Calculated properties

Compound & Space group & Case & Theory & Result \\
\hline
Hf3Ge2 & P4/mbm & antimony at the germanium position, site fraction 1/12 & HSE & mean density of states in a window of roughly ±0.4 eV centred on EF 0.475 states/eV per atom \\
Al6Ga2Co & Immm & (0 0 1) surface plane, 18.7 Å slab & r²SCAN & surface energy σ 1.00 J/m² \\
BaSrNCl & R3m & - & HSE & theoretical band gap Eg 2.53 eV \\
Zr5K4O12 & P-3m1 & cesium at the potassium position (site 2 of 2), site fraction 1/8 & HISS & theoretical largest energy gap near the Fermi level 5.395 eV; theoretical HOMO-LUMO gap 5.395 eV \\
Mo4W3HfN8 & Pm & carbon at the nitrogen position (site 2 of 8), site fraction 1/16 & GGA-PBEsol & substitution energy E_sub 1.34 eV \\
BaCaNi2Si2 & P4mm & Cu substituting for Ni, 1 in 8 & r²SCAN & mean density of states in a window of roughly ±0.4 eV centred on EF 0.641 states/eV per atom \\
HfZr3Se4Te4 & Cm & - & LDA & mean density of states in a window of roughly ±0.4 eV centred on EF 0.246 states/eV per atom \\
ZnPd6Co & P4/mmm & neutral cobalt on the zinc site, supercell of 32 atoms & r²SCAN & average outward movement of the atoms coordinating the defect site -0.009 Å; max. displacement of host atoms 0.021 Å \\